Calculated properties

Boltzmann equation in r2SCAN run on BeGa2GeN4 (Pc) finished: wave-like tunneling fraction of the lattice thermal conductivity at 300 K from the Boltzmann transport equation with r2SCAN = 0.24 %, ratio of κL in the most conductive direction to that in the least conductive at 300 K (Boltzmann transport, r²SCAN) = 1.14, lattice contribution to the thermal conductivity along the least conducting axis at 300 K, calculated by solving the BTE with the r²SCAN functional = 61.86 W m-1 K-1, average phonon linewidth-to-frequency ratio at 300 K from the Boltzmann transport equation with r2SCAN = 0.27 %, average lattice thermal conductivity at 300 K (r2SCAN) = 67.2 W m-1 K-1
Boltzmann equation in r2SCAN run on ZnGa2GeN4 (Pmc21) finished: wave-like tunneling fraction of the lattice thermal conductivity at 300 K from the Boltzmann transport equation with r2SCAN = 0.81 %, ratio of κL in the most conductive direction to that in the least conductive at 300 K (Boltzmann transport, r²SCAN) = 1.01, lattice thermal conductivity along the least conductive direction at 300 K (r2SCAN) = 72.7 W m-1 K-1, average phonon linewidth-to-frequency ratio at 300 K from the Boltzmann transport equation with r2SCAN = 0.42 %, κl,avg (300 K, phonon BTE, r2SCAN) = 72.97 W m-1 K-1
Boltzmann equation in r2SCAN run on Au3InO6 (C2/m) finished: wave-like tunneling fraction of the lattice thermal conductivity at 300 K from the Boltzmann transport equation with r2SCAN = 17.61 %, ratio of κL in the most conductive direction to that in the least conductive at 300 K (Boltzmann transport, r²SCAN) = 2.85, lattice contribution to the thermal conductivity along the least conducting axis at 300 K, calculated by solving the BTE with the r²SCAN functional = 1.16 W m-1 K-1, average phonon linewidth-to-frequency ratio at 300 K from the Boltzmann transport equation with r2SCAN = 4.32 %, κl,avg (300 K, phonon BTE, r2SCAN) = 2.57 W m-1 K-1
Boltzmann equation in r2SCAN run on Zn2Pt2SnO8 (P43212) finished: wave-like tunneling fraction of the lattice thermal conductivity at 300 K from the Boltzmann transport equation with r2SCAN = 2.33 %, r2SCAN anisotropy ratio (max/min) of the lattice thermal conductivity κL at 300 K = 1.1, lattice thermal conductivity along the least conductive direction at 300 K (r2SCAN) = 11.66 W m-1 K-1, r2SCAN average phonon linewidth-to-frequency ratio at 300 K = 0.9 %, κl,avg (300 K, phonon BTE, r2SCAN) = 12.12 W m-1 K-1
Boltzmann equation in r2SCAN+rVV10 run on LiBe2GaSe4 (Pmn21) finished: wave-like tunneling fraction of the lattice thermal conductivity at 300 K from the Boltzmann transport equation with r2SCAN = 0.65 %, ratio of κL in the most conductive direction to that in the least conductive at 300 K (Boltzmann transport, r²SCAN) = 1.15, lattice contribution to the thermal conductivity along the least conducting axis at 300 K, calculated by solving the BTE with the r²SCAN functional = 13.73 W m-1 K-1, average phonon linewidth-to-frequency ratio at 300 K from the Boltzmann transport equation with r2SCAN = 0.73 %, direction-averaged lattice thermal conductivity κL at 300 K from dispersion-corrected r2SCAN = 14.7 W m-1 K-1
Boltzmann equation in r2SCAN+rVV10 run on Mg3H4O (R-3m) finished: wave-like tunneling fraction of the lattice thermal conductivity at 300 K from the Boltzmann transport equation with r2SCAN = 2.00 %, mean fractional phonon linewidth ⟨Γ/ω⟩ at T = 300 K from vdW-corrected r²SCAN = 1.4 %, κl,avg (300 K, phonon BTE, r2SCAN) = 17.16 W m-1 K-1
Boltzmann equation in r2SCAN run on ordered Cd0.5Zn0.5GeAs2 (I-4) finished: wave-like tunneling fraction of the lattice thermal conductivity at 300 K from the Boltzmann transport equation with r2SCAN = 1.02 %, ratio of κL in the most conductive direction to that in the least conductive at 300 K (Boltzmann transport, r²SCAN) = 1.02, lattice contribution to the thermal conductivity along the least conducting axis at 300 K, calculated by solving the BTE with the r²SCAN functional = 10.10 W m-1 K-1, average phonon linewidth-to-frequency ratio at 300 K from the Boltzmann transport equation with r2SCAN = 1.04 %, κl,avg (300 K, phonon BTE, r2SCAN) = 10.18 W m-1 K-1
Boltzmann equation in r2SCAN run on SrIr2P2 (P3221) finished: wave-like tunneling fraction of the lattice thermal conductivity at 300 K from the Boltzmann transport equation with r2SCAN = 2.00 %, ratio of κL in the most conductive direction to that in the least conductive at 300 K (Boltzmann transport, r²SCAN) = 1.74, lattice contribution to the thermal conductivity along the least conducting axis at 300 K, calculated by solving the BTE with the r²SCAN functional = 5.40 W m-1 K-1, average phonon linewidth-to-frequency ratio at 300 K from the Boltzmann transport equation with r2SCAN = 0.80 %, average lattice thermal conductivity at 300 K (r2SCAN) = 6.7 W m-1 K-1
Boltzmann equation in r2SCAN+rVV10 run on InGeSe (R-3m) finished: wave-like tunneling fraction of the lattice thermal conductivity at 300 K from the Boltzmann transport equation with r2SCAN = 0.37 %, lattice contribution to the thermal conductivity along the least conducting axis at 300 K, calculated by solving the BTE with the r²SCAN functional = 1.93 W m-1 K-1, average phonon linewidth-to-frequency ratio at 300 K from the Boltzmann transport equation with r2SCAN = 0.59 %
Boltzmann equation in r2SCAN run on NdZnPO (R-3m) finished: wave-like tunneling fraction of the lattice thermal conductivity at 300 K from the Boltzmann transport equation with r2SCAN = 1.45 %, ratio of κL in the most conductive direction to that in the least conductive at 300 K (Boltzmann transport, r²SCAN) = 1.80, lattice contribution to the thermal conductivity along the least conducting axis at 300 K, calculated by solving the BTE with the r²SCAN functional = 6.23 W m-1 K-1, average phonon linewidth-to-frequency ratio at 300 K from the Boltzmann transport equation with r2SCAN = 1.83 %, κl,avg (300 K, phonon BTE, r2SCAN) = 9.55 W m-1 K-1, average lattice thermal conductivity at 300 K for a grain size of 20 nm (r2SCAN) = 2.8 W m-1 K-1
Boltzmann equation in r2SCAN+rVV10 run on ordered CuAlTe1.5Se0.5 (C2) finished: wave-like tunneling fraction of the lattice thermal conductivity at 300 K from the Boltzmann transport equation with r2SCAN = 0.78 %, ratio of κL in the most conductive direction to that in the least conductive at 300 K (Boltzmann transport, r²SCAN) = 1.08, lattice contribution to the thermal conductivity along the least conducting axis at 300 K, calculated by solving the BTE with the r²SCAN functional = 8.04 W m-1 K-1, average phonon linewidth-to-frequency ratio at 300 K from the Boltzmann transport equation with r2SCAN = 1.33 %, direction-averaged lattice thermal conductivity κL at 300 K from dispersion-corrected r2SCAN = 8.4 W m-1 K-1
Boltzmann equation in r2SCAN run on LuBeCrO4 (Pnma) finished: wave-like tunneling fraction of the lattice thermal conductivity at 300 K from the Boltzmann transport equation with r2SCAN = 4.99 %, average phonon linewidth-to-frequency ratio at 300 K from the Boltzmann transport equation with r2SCAN = 1.87 %
Boltzmann equation in r2SCAN run on HfSnO4 (P-421m) finished: wave-like tunneling fraction of the lattice thermal conductivity at 300 K from the Boltzmann transport equation with r2SCAN = 1.36 %, ratio of κL in the most conductive direction to that in the least conductive at 300 K (Boltzmann transport, r²SCAN) = 1.36, lattice contribution to the thermal conductivity along the least conducting axis at 300 K, calculated by solving the BTE with the r²SCAN functional = 18.73 W m-1 K-1, average phonon linewidth-to-frequency ratio at 300 K from the Boltzmann transport equation with r2SCAN = 1.15 %, average lattice thermal conductivity at 300 K (r2SCAN) = 21.0 W m-1 K-1
Boltzmann equation in r2SCAN run on BeSiN2 (P41212) finished: wave-like tunneling fraction of the lattice thermal conductivity at 300 K from the Boltzmann transport equation with r2SCAN = 0.31 %, ratio of κL in the most conductive direction to that in the least conductive at 300 K (Boltzmann transport, r²SCAN) = 1.44, lattice contribution to the thermal conductivity along the least conducting axis at 300 K, calculated by solving the BTE with the r²SCAN functional = 101.35 W m-1 K-1, average phonon linewidth-to-frequency ratio at 300 K from the Boltzmann transport equation with r2SCAN = 0.33 %, average lattice thermal conductivity at 300 K (r2SCAN) = 116.3 W m-1 K-1
Boltzmann equation in r2SCAN+rVV10 run on NdClF2 (R-3m) finished: wave-like tunneling fraction of the lattice thermal conductivity at 300 K from the Boltzmann transport equation with r2SCAN = 15.37 %, ratio of κL in the most conductive direction to that in the least conductive at 300 K (Boltzmann transport, r²SCAN) = 2.43, lattice thermal conductivity along the least conductive direction at 300 K (dispersion-corrected r2SCAN) = 1.13 W m-1 K-1, mean fractional phonon linewidth ⟨Γ/ω⟩ at T = 300 K from vdW-corrected r²SCAN = 7.4 %, κl,avg (300 K, phonon BTE, r2SCAN) = 2.20 W m-1 K-1
Boltzmann equation in r2SCAN run on KNbMo2Si6N12 (R32) finished: wave-like tunneling fraction of the lattice thermal conductivity at 300 K from the Boltzmann transport equation with r2SCAN = 2.01 %, r2SCAN anisotropy ratio (max/min) of the lattice thermal conductivity κL at 300 K = 47.6, lattice thermal conductivity along the least conductive direction at 300 K (r2SCAN) = 1.94 W m-1 K-1, r2SCAN average phonon linewidth-to-frequency ratio at 300 K = 0.3 %, κl,avg (300 K, phonon BTE, r2SCAN) = 62.20 W m-1 K-1
Boltzmann equation in r2SCAN run on MnPt3O8 (P2/m) finished: wave-like tunneling fraction of the lattice thermal conductivity at 300 K from the Boltzmann transport equation with r2SCAN = 0.46 %, average phonon linewidth-to-frequency ratio at 300 K from the Boltzmann transport equation with r2SCAN = 0.54 %
Boltzmann equation in r2SCAN run on ordered InAs0.5P0.5 (Pmn21) finished: wave-like tunneling fraction of the lattice thermal conductivity at 300 K from the Boltzmann transport equation with r2SCAN = 0.21 %, ratio of κL in the most conductive direction to that in the least conductive at 300 K (Boltzmann transport, r²SCAN) = 1.06, lattice contribution to the thermal conductivity along the least conducting axis at 300 K, calculated by solving the BTE with the r²SCAN functional = 34.19 W m-1 K-1, r2SCAN average phonon linewidth-to-frequency ratio at 300 K = 0.8 %, κl,avg (300 K, phonon BTE, r2SCAN) = 35.30 W m-1 K-1
Boltzmann equation in r2SCAN run on monoclinic Dy2O3 (C2/m) finished: wave-like tunneling fraction of the lattice thermal conductivity at 300 K from the Boltzmann transport equation with r2SCAN = 12.19 %, ratio of κL in the most conductive direction to that in the least conductive at 300 K (Boltzmann transport, r²SCAN) = 1.37, lattice contribution to the thermal conductivity along the least conducting axis at 300 K, calculated by solving the BTE with the r²SCAN functional = 3.39 W m-1 K-1, average phonon linewidth-to-frequency ratio at 300 K from the Boltzmann transport equation with r2SCAN = 4.05 %, average lattice thermal conductivity at 300 K (r2SCAN) = 3.92 W m-1 K-1
Boltzmann equation in r2SCAN+rVV10 run on LiAuGa2Te4 (I-4) finished: wave-like tunneling fraction of the lattice thermal conductivity at 300 K from the Boltzmann transport equation with r2SCAN = 12.71 %, ratio of κL in the most conductive direction to that in the least conductive at 300 K (Boltzmann transport, r²SCAN) = 1.27, lattice contribution to the thermal conductivity along the least conducting axis at 300 K, calculated by solving the BTE with the r²SCAN functional = 0.57 W m-1 K-1, average phonon linewidth-to-frequency ratio at 300 K from the Boltzmann transport equation with r2SCAN = 4.61 %, κl,avg (300 K, phonon BTE, r2SCAN) = 0.67 W m-1 K-1
Boltzmann equation in r2SCAN+rVV10 run on CuAu-type In0.5Ga0.5As finished: wave-like tunneling fraction of the lattice thermal conductivity at 300 K from the Boltzmann transport equation with r2SCAN = 0.00 %, κ_lat anisotropy (most conductive over least conductive direction) at T = 300 K in r2SCAN with a dispersion correction = 1.1, lattice thermal conductivity along the least conductive direction at 300 K (dispersion-corrected r2SCAN) = 19.13 W m-1 K-1, mean fractional phonon linewidth ⟨Γ/ω⟩ at T = 300 K from vdW-corrected r²SCAN = 0.8 %, κl,avg (300 K, phonon BTE, r2SCAN) = 20.91 W m-1 K-1 [observed: In0.5Ga0.5As (alloy, F-43m): thermal conductivity 0.05 W/(cm K), or 5 W/(m K) (polycrystal, lattice part, minimum of the alloy series)]
Boltzmann equation in r2SCAN+rVV10 run on NbS3-I finished: wave-like tunneling fraction of the lattice thermal conductivity at 300 K from the Boltzmann transport equation with r2SCAN = 1.39 %, ratio of κL in the most conductive direction to that in the least conductive at 300 K (Boltzmann transport, r²SCAN) = 13.04, lattice thermal conductivity along the least conductive direction at 300 K (dispersion-corrected r2SCAN) = 1.63 W m-1 K-1, mean fractional phonon linewidth ⟨Γ/ω⟩ at T = 300 K from vdW-corrected r²SCAN = 0.8 %, κl,avg (300 K, phonon BTE, r2SCAN) = 12.56 W m-1 K-1
Boltzmann equation in r2SCAN+rVV10 run on BeTe (P63mc) finished: wave-like tunneling fraction of the lattice thermal conductivity at 300 K from the Boltzmann transport equation with r2SCAN = 0.25 %, ratio of κL in the most conductive direction to that in the least conductive at 300 K (Boltzmann transport, r²SCAN) = 1.60, lattice thermal conductivity along the least conductive direction at 300 K (dispersion-corrected r2SCAN) = 38.8 W m-1 K-1, average phonon linewidth-to-frequency ratio at 300 K from the Boltzmann transport equation with r2SCAN = 0.21 %, κl,avg (300 K, phonon BTE, r2SCAN) = 54.43 W m-1 K-1
Boltzmann equation in r2SCAN run on LaMg2NbN4 (Pnma) finished: wave-like tunneling fraction of the lattice thermal conductivity at 300 K from the Boltzmann transport equation with r2SCAN = 5.89 %, ratio of κL in the most conductive direction to that in the least conductive at 300 K (Boltzmann transport, r²SCAN) = 2.42, lattice contribution to the thermal conductivity along the least conducting axis at 300 K, calculated by solving the BTE with the r²SCAN functional = 2.97 W m-1 K-1, r2SCAN average phonon linewidth-to-frequency ratio at 300 K = 1.5 %, κl,avg (300 K, phonon BTE, r2SCAN) = 5.19 W m-1 K-1